We ran PBE on LaGdCuO4 (I4mm) (biaxial ε∥ = -0.75%, (001) plane) and found that its net moment is 0.99 μB per atom.
We ran HSE06 on a 2D sheet of VPBr (under an in-plane biaxial strain of +1%) (remark: doubtful: a missing or small moment may come from starting with too little spin, or none) and found that its net moment is 0.01 μB per atom.
When YbMn2Sb2 (P-3m1) is calculated with PBE, the net moment is 0.00 μB per atom.
When L21 Co2FeIn is calculated with PBE, the net moment is 1.28 μB per atom.
When TiTa2 (Fd-3m) (fixed HfTa2 cell) is calculated with PBEsol, the net moment is 0.36 μB per atom.
We ran rev-vdW-DF2 on ZnMn2Te4 (Fd-3m) (biaxial ε∥ = +1.6%, (110) plane) and found that its net moment is 1.12 μB per atom.
When CuF2 (Pbca) is calculated with optB88-vdW, the net moment is 0.00 μB per atom.
When FeAl2F9 (P-3m1) is calculated with PBE, the net moment is 0.42 μB per atom.